DFT results

At the vdW-DF-cx level, TlAlF6 [R-3] shows a Debye temperature from elastic constants of 320.5 K.
According to GW (G0W0@PBE), RbPbP [P6_3mc] (in the RbPbAs lattice) (remark: doubtful: the step to a band edge, which was taken from another method's bands, may not hold here) has a calculated E_gap of 0.61 eV.
At the PBEsol level, Ge7S5Se2 [C2/m] shows an incompressibility of 70 GPa.
According to r2SCAN, CdBe3S3Se [Pmm2] has a unit-cell parameter a of 3.621 Å, a cell length b of 3.622 Å, a c lattice constant of 10.70 Å, a theoretical density of 3.725 g/cm³ and an average distance from each atom to its closest neighbor of 2.199 Å.